Pt2ZnAl [P4/mmm] / r2SCAN / reflectivity at 450 nm 44 % / reflectivity at 550 nm 47 % / reflectivity at 633 nm 58 % / reflectivity at 650 nm 59 %
FeCo4Zn2 [Cmmm] / r2SCAN / reflectivity at 450 nm 53 % / reflectivity at 550 nm 59 % / reflectivity at 633 nm 59 % / reflectivity at 650 nm 60 %
Ga₃AgMg₂ [Pmm2, No. 25] / r2SCAN / reflectivity at 450 nm 79 % / reflectivity at 550 nm 80 % / reflectivity at 633 nm 80 % / reflectivity at 650 nm 80 %
Ca2LaSnO [P4/mmm] / r2SCAN / reflectivity at 450 nm 42 % / reflectivity at 550 nm 39 % / reflectivity at 633 nm 34 % / reflectivity at 650 nm 32 %
Sn₃Zn₄Ba₂Ge [P4̄m2, No. 115] / r2SCAN / reflectivity at 450 nm 56 % / reflectivity at 550 nm 55 % / reflectivity at 633 nm 51 % / reflectivity at 650 nm 51 %
Sr2ZnIn3 [Cm] / r2SCAN / reflectivity at 450 nm 59 % / reflectivity at 550 nm 61 % / reflectivity at 633 nm 58 % / reflectivity at 650 nm 58 %
NiZrAs [P6̄m2, No. 187] / r2SCAN / reflectivity at 450 nm 42 % / reflectivity at 550 nm 45 % / reflectivity at 633 nm 45 % / reflectivity at 650 nm 45 %
Nb₄Ba₃O₁₂ [Im3̄m, No. 229] / r2SCAN / reflectivity at 450 nm 9 % / reflectivity at 550 nm 4 % / reflectivity at 633 nm 0.0 % / reflectivity at 650 nm 1 %
La2Pt4AuSi3 [P-4m2] / r2SCAN / reflectivity at 450 nm 47 % / reflectivity at 550 nm 43 % / reflectivity at 633 nm 51 % / reflectivity at 650 nm 53 %
Ag₃PdCa [P2₁/m, No. 11] / r2SCAN / reflectivity at 450 nm 49 % / reflectivity at 550 nm 57 % / reflectivity at 633 nm 69 % / reflectivity at 650 nm 71 %
ZnCuLa [Pnma, No. 62] / r2SCAN / reflectivity at 450 nm 54 % / reflectivity at 550 nm 62 % / reflectivity at 633 nm 63 % / reflectivity at 650 nm 64 %
IrRh₃La₂Ge₄ [P4̄m2, No. 115] / r2SCAN / reflectivity at 450 nm 44 % / reflectivity at 550 nm 44 % / reflectivity at 633 nm 49 % / reflectivity at 650 nm 51 %
Pt₂RhV [P4/mmm, No. 123] / r2SCAN / reflectivity at 450 nm 69 % / reflectivity at 550 nm 66 % / reflectivity at 633 nm 66 % / reflectivity at 650 nm 65 %
Ga₃Cu₄NiCa₂ [P4̄m2, No. 115] / r2SCAN / reflectivity at 450 nm 65 % / reflectivity at 550 nm 71 % / reflectivity at 633 nm 73 % / reflectivity at 650 nm 73 %
Ga₂Au₂Mg₃ [Cmmm, No. 65] / r2SCAN / reflectivity at 450 nm 73 % / reflectivity at 550 nm 74 % / reflectivity at 633 nm 79 % / reflectivity at 650 nm 80 %
SnCuDy [P6₃mc, No. 186] / r2SCAN / reflectivity at 450 nm 47 % / reflectivity at 550 nm 56 % / reflectivity at 633 nm 58 % / reflectivity at 650 nm 57 %
GaLaSi [P3m1, No. 156] / r2SCAN / reflectivity at 450 nm 42 % / reflectivity at 550 nm 49 % / reflectivity at 633 nm 52 % / reflectivity at 650 nm 52 %
Na2CdSn [P63/mmc] / r2SCAN / reflectivity at 450 nm 58 % / reflectivity at 550 nm 55 % / reflectivity at 633 nm 47 % / reflectivity at 650 nm 47 %
SnInNi₂Ba [P4/nmm, No. 129] / r2SCAN / reflectivity at 450 nm 40 % / reflectivity at 550 nm 53 % / reflectivity at 633 nm 59 % / reflectivity at 650 nm 60 %
Nb₃SiS₆ [P6₃22, No. 182] / r2SCAN / reflectivity at 450 nm 44 % / reflectivity at 550 nm 45 % / reflectivity at 633 nm 44 % / reflectivity at 650 nm 43 %
RhNiSi₂ [P4mm, No. 99] / r2SCAN / reflectivity at 450 nm 46 % / reflectivity at 550 nm 50 % / reflectivity at 633 nm 50 % / reflectivity at 650 nm 49 %
RhNi₉Fe₂ [P4/mmm, No. 123] / r2SCAN / reflectivity at 450 nm 69 % / reflectivity at 550 nm 67 % / reflectivity at 633 nm 68 % / reflectivity at 650 nm 68 %
PrSbTe [P4/nmm, No. 129] / r²SCAN+rVV10 / reflectivity at 450 nm 40 % / reflectivity at 550 nm 28 % / reflectivity at 633 nm 34 % / reflectivity at 650 nm 36 %
Ni₉LaGe₄ [I4/mcm, No. 140] / r2SCAN / reflectivity at 450 nm 44 % / reflectivity at 550 nm 51 % / reflectivity at 633 nm 54 % / reflectivity at 650 nm 54 %
Ni₂Ba₃P₄ [C2/m, No. 12] / r2SCAN / reflectivity at 450 nm 31 % / reflectivity at 550 nm 31 % / reflectivity at 633 nm 30 % / reflectivity at 650 nm 31 %
Ir₅WV₂ [Pbam, No. 55] / r2SCAN / reflectivity at 450 nm 63 % / reflectivity at 550 nm 63 % / reflectivity at 633 nm 65 % / reflectivity at 650 nm 65 %
SnIn₃La₄ [I4/mmm, No. 139] / r2SCAN / reflectivity at 450 nm 58 % / reflectivity at 550 nm 57 % / reflectivity at 633 nm 62 % / reflectivity at 650 nm 62 %
Sn₄Ag₄Sr₃ [Immm, No. 71] / r2SCAN / reflectivity at 450 nm 46 % / reflectivity at 550 nm 43 % / reflectivity at 633 nm 38 % / reflectivity at 650 nm 38 %
Ga₂Cu₃Pt₃ [Pmmm, No. 47] / r2SCAN / reflectivity at 450 nm 55 % / reflectivity at 550 nm 58 % / reflectivity at 633 nm 62 % / reflectivity at 650 nm 63 %
IrMoNbTi [F4̄3m, No. 216] / r2SCAN / reflectivity at 450 nm 63 % / reflectivity at 550 nm 63 % / reflectivity at 633 nm 69 % / reflectivity at 650 nm 68 %
Ni₆MgSi₆ [P6/mmm, No. 191] / r2SCAN / reflectivity at 450 nm 43 % / reflectivity at 550 nm 45 % / reflectivity at 633 nm 53 % / reflectivity at 650 nm 54 %
Hf3Te4 [C2/m] / r²SCAN+rVV10 / reflectivity at 450 nm 35 % / reflectivity at 550 nm 32 % / reflectivity at 633 nm 28 % / reflectivity at 650 nm 29 %